Computed values

compound & case & method & remark & adsorption energy E$_{ads}$ (negative = bound) [eV] \\
\hline
NH$_{3}$ adsorbed on Ru(10$\bar{1}$5) precovered with 2,4-dimethylpentadienyl at 1.2 per nm² & 1.69 nm² cell, dmpd: 2,4-dimethylpentadienyl & rev-vdW-DF2 & this method missed its lab check on clean surfaces & -1.21 \\
MoOF$_{4}$ adsorbed on CO-precovered Mo(110) with 10.7 CO per nm² & 1.12 nm² of surface per periodic cell & RPBE//rev-vdW-DF2 & the same calculation in rev-vdW-DF2 missed its lab check on clean surfaces; a ligand has nearly left the adsorbed molecule & 1.05 \\